First-principles data

| Compound | Symmetry | Case | experimental value | Theory | Result |
|---|---|---|---|---|---|
| LiVCoAl | F-43m, No. 216 | ε_biax = -1.2% in the (001) plane | - | B1WC | computed smallest direct gap 1.499 eV; elastic strain energy 3.427 meV atom⁻¹; avg. in-plane stress (+ = tension) -3.815 GPa |
| moganite (SiO2) | C2/c, No. 15 | ε_biax = +3% in the (100) plane | unstrained SiO2 (amorphous): electronic permittivity 2.25, refractive index 1.46 (infrared) | GGA-PBEsol | softest optical mode frequency at q = 0 (negative if unstable) 42.49 cm^-1; orientationally averaged electronic relative permittivity εr,∞ 2.375; direction-averaged n(0) 1.541 |